First-principles data

- clean Si0.5Ge0.5(001)-2×1, reaction GeH4(g) → GeH3* + H* (dissociative adsorption) at the two atoms of one dimer (bare Si and bare Si), 2.46 nm² cell: RPBE//r2SCAN+rVV10 (remark: r2SCAN+rVV10 missed its lab check on barriers; one random arrangement of the alloy) activation barrier (from the adsorbed state) 0.39 eV, transition-state energy (relative to the separated reactants) 0.41 eV, reverse barrier 2.12 eV
- Cl in place of one Si atom 4.2 Å below the Si-terminated MnP-type RhSi(011) surface, axes b < a < c: BEEF-vdW on rescaled rev-vdW-DF2 geometries (remark: the same calculation in rev-vdW-DF2 missed its lab check on pure metals) substitution energy (Cl taken from gaseous HCl minus ½ H2, Si returned to solid Si) 3.57 eV
- 2H-molybdenum diselenide (P63/mmc), La_{Mo}: DD-RSH-CAM (remark: the carriers may be the host's own; not converged with the cell's size; this method missed its lab check on levels) zero phonon line (electron capture at charge 0) 0.98 eV, relaxation energy (electron capture at charge 0) 0.03 eV, emission peak if radiative (electron capture at charge 0) 0.95 eV, emission width at 300 K (electron capture at charge 0) 0.09 eV
- dissociation of adsorbed CH3NH2 into CH3NH* and H* on Si-terminated CoSi2(111): r2SCAN+rVV10//rev-vdW-DF2 (remark: not checked against measurements) reaction energy (each species adsorbed separately) -0.38 eV
- α-cristobalite SiO2(101) with 4.9 single silanols per nm², surface O atom (bonded to Si, and to Si of the adsorbate; level with the adsorbate-free surface's top heavy atom) beside the adsorbed product of the step O-H* + SiMe2(NMe2)2 → O-SiMe(NMe2)2* + CH4, coverage 0.61 per nm²: r2SCAN ΔSCF on r2SCAN+rVV10 geometries (remark: its lab check passed, but had no case like this; the product may have lower forms) core-level O 1s binding energy (from the vacuum level of the adsorbate-free surface, calibrated to one measured line) 537.62 eV, core-level O 1s binding-energy shift (relative to the substrate's own line) -0.36 eV, initial-state part of the O 1s shift (relative to the substrate's own line) -0.27 eV, final-state (screening) part of the O 1s shift (relative to the substrate's own line) -0.09 eV
- NiSi(010) (clean surface, Pnma indexing, b = shortest axis), C atom (bonded to 2 F, and to 2 Si of the surface) of intact adsorbed CF2, surface coverage 0.89 nm⁻²: RPBE ΔSCF on r2SCAN+rVV10 geometries (remark: its lab check passed, but had no case like this; the thin slab distorts; the surface is metastable, as it has a lower form; at best metastable, as a reacted form is lower; a bond of the surface opens) core-level C 1s binding energy (from the Fermi level, calibrated to one measured line) 286.88 eV
- isolated neutral Sn–Ir diatomic system, energies in the center-of-mass system, collision at zero impact parameter, lowest state found: scalar-relativistic MP2 (remark: not checked against measurements; lacks spin-orbit coupling, which matters here) distance of closest approach (at 1 eV) 1.891 Å, distance of closest approach (at 3 eV) 1.832 Å, distance of closest approach (at 10 eV) 1.693 Å, distance of closest approach (at 30 eV) 1.503 Å, distance of closest approach (at 100 eV) 1.251 Å, distance of closest approach (at 300 eV) 1.003 Å
- gas-phase dissociative ionization e⁻ + Ru(allyl)Br(CO)3 → RuBr(CO)3 + allyl⁺ + 2 e⁻: B2GP-PLYP-D3(BJ)//ωB97X-D3(BJ) (remark: not checked against measurements) thermochemical threshold energy at 0 K 10.86 eV
- gaseous CoH(CO)2, name: dicarbonylhydridocobalt: ωB97M-V//ωB97X-D3(BJ) (remark: not checked against measurements; spin-contaminated) vertical ionization energy 8.44 eV, vertical electron affinity 0.78 eV
- gaseous Rh(C2H5)CpI: ωB97X-D3(BJ) dipole moment 5.91 D
- bare TiN (100) substrate, C atom (bonded to 3 H and C; one of 2 alike) of intact adsorbed acetylacetone (enol), surface coverage 0.86 nm⁻²: r2SCAN ΔSCF on r2SCAN+rVV10 geometries (remark: not checked against measurements) initial-state part of the C 1s shift (relative to C bonded to 3 H and C in gaseous Hacac, 1.49 Å from its heavy neighbour, after adding the adsorbate-free surface's work function) -1.13 eV
- hydrogen-terminated silicon (100)-(2×1) with singly capped dimer atoms and 0.8 × 10¹⁴ cm⁻² of chlorine in place of hydrogen, recoil ejection of Cl from the surface, T = 0 K, cell area A = 1.18 nm², outward recoil ⊥ surface, outermost Cl bound to 1 surface Si: r2SCAN+rVV10 on r2SCAN geometries (remark: the same calculation in r2SCAN missed its lab check on differences between elements' cohesive energies) frozen-atom removal energy (to take neutral Cl far away with every atom frozen) 4.23 eV